formula & symmetry & system & method & remark & result \\
\hline
Pb3Sn3Se5Te & P4mm, tetragonal & - & hybrid DFT (HSE06) & doubtful: the cells may differ in a second way, such as a distortion that only some of them made, so their differences needn't come from the stated change & calculated direct band gap 0.601 eV \\
NiCoMnV & Pmmm, orthorhombic & - & DFT (PBEsol) & doubtful & formation energy per atom -0.19 eV/atom \\
Pd7Ge & Fm-3m, cubic & - & WC & - & DOS within ~0.2 eV of E_F 1.327 states/eV per atom \\
NbSe2 & P63/mmc, hexagonal & [1-100] axis strained uniaxially by -1.5% & rev-vdW-DF2 & - & DOS within ~0.4 eV of E_F 0.610 states/eV per atom; E_strain 2.098 meV per atom; σ (uniaxial, tension positive) -2.061 GPa \\